Crystal & Space group & Method & Result \\
\hline
Y3Mg3Pt2Al & P-62m & r²SCAN & V_zz(Pt) 19.7 ×10²¹ V/m²; Pt quadrupolar asymmetry parameter η_Q 0.00 \\
ThIr2 & Fd-3m & r²SCAN & V_zz(Ir) -21.8 ×10²¹ V/m²; Ir quadrupolar asymmetry parameter η_Q 0.00; Ir quadrupolar coupling constant C_Q (absolute value) 430 MHz; highest-frequency Ir NQR line 215 MHz \\
CsHgS2Tl & P2/c, No. 13 & r2SCAN+rVV10 & V_zz(Hg) -68.9 ×10²¹ V/m²; Hg quadrupolar asymmetry parameter η_Q 0.07; Hg quadrupolar coupling constant C_Q (absolute value) 645 MHz; highest-frequency Hg NQR line 323 MHz \\
AgIn4Pt2 & R-3m, No. 166 & r²SCAN & V_zz(Pt) -12.2 ×10²¹ V/m²; Pt quadrupolar asymmetry parameter η_Q 0.00 \\
AuC3Nb4 & P6_3/mmc, No. 194 & r²SCAN & V_zz(Au) -34.1 ×10²¹ V/m²; Au quadrupolar asymmetry parameter η_Q 0.00; Au quadrupolar coupling constant C_Q (absolute value) 451 MHz; highest-frequency Au NQR line 225 MHz \\
Pd2PtAg6 & C2/m & r²SCAN & V_zz(Pt) 1.77 ×10²¹ V/m²; Pt quadrupolar asymmetry parameter η_Q 0.03 \\
Al3Ir2Pd & P4/mmm, No. 123 & r²SCAN & V_zz(Ir) 10.0 ×10²¹ V/m²; Ir quadrupolar asymmetry parameter η_Q 0.00; Ir quadrupolar coupling constant C_Q (absolute value) 198 MHz; highest-frequency Ir NQR line 99.1 MHz \\
Zr3NiRhAuZn3 & P-6 & r²SCAN & V_zz(Au) 18.0 ×10²¹ V/m²; Au quadrupolar asymmetry parameter η_Q 0.00 \\